DFT results

crystal; space group; method; net magnetic moment μ [μ_B/atom]
Cl6 Cs1 Ir1 Ni1; P312; LDA; 0.22